First-principles data

At the r2SCAN level, W interstitial at the interstitial-type Frank partial dislocation in Si in Fd-3m, no. 227 (Burgers vector 1/3⟨111⟩, line along ⟨110⟩, fault plane (111), core structure: 5/7 ring, with every atom fourfold, one defect per 15.4 Å of line) shows a d_min(W–X) in bulk, X = any neighboring atom, charge state 0 of 2.44 Å, a Löwdin atomic charge on W in the bulk (q = 0) of 0.04 e and a relaxation volume in the bulk, charge state 0 of 2.5 Å^3.